Computed values

With PBE0-D3(BJ)//ωB97X-D3(BJ), we obtain for dissociative ionization of gas-phase PF2Cl by electron impact to give PF2⁺ + Cl + 2e⁻ (remark: not checked against measurements) a thermochemical threshold energy at 0 K of 12.67 eV.
With LDA, we obtain for AbA/CaC/BcB/CbC-stacked 4-layer MoS2 (sites lettered from the bottom, anions in capitals) (remark: not checked against measurements) a spacing between the facing atomic planes of layers 1 and 2 (from the bottom) of 2.892 Å, a spacing between the facing atomic planes of layers 2 and 3 (from the bottom) of 2.896 Å and a spacing between the facing atomic planes of layers 3 and 4 (from the bottom) of 2.927 Å.
Calculations on interstitial aluminum diffusion in cubic cobalt disilicide in Fm-3m with r2SCAN (remark: not checked against measurements) yield a migration barrier (in all three dimensions) of 2.99 eV and a solution energy at the highest saddle (against bulk Al) of 3.94 eV.
Calculations on trimethoxy(phenyl)silane adsorbed on methylated a-SiO2 representing SiOCH, with surface densities of 2.8 nm⁻² for Si-CH3 and 1.4 nm⁻² for OH (1.45 nm² cell, gas at 10 Pa) with transition-state theory on ωB97M-V//r²SCAN+rVV10 (remark: not checked against measurements; one patch of a glass that a learned potential made; the slab may have a lower form) yield a log10 of the equilibrium fractional coverage by the intact molecule, ignoring reactions (250 °C) of -4.8.